According to r2SCAN+rVV10, CdPd3Te4 in C2/m has a formation energy per atom of -0.30 eV/atom. At the r2SCAN+rVV10 level, Pd2S in I-43d shows a formation energy per atom of -0.29 eV/atom. According to r2SCAN+rVV10, monoclinic Y2CaPo4 in P2/m, #10 has a formation energy per atom of -1.42 eV/atom. According to r2SCAN+rVV10, monoclinic Fe2Mg2Se5 in C2/m, #12 has a formation energy per atom of -0.78 eV/atom. According to r2SCAN, Si3P2H6 in I213 has a formation energy per atom of -0.07 eV/atom. According to r2SCAN, FeNiAs in P4/nmm has a formation energy per atom of -0.13 eV/atom. At the r2SCAN level, Zr2WN4 in P-3c1 shows a formation energy per atom of -1.31 eV/atom. At the r2SCAN+rVV10 level, orthorhombic ZrBaSe2S in Pnma, #62 shows a formation energy per atom of -2.03 eV/atom.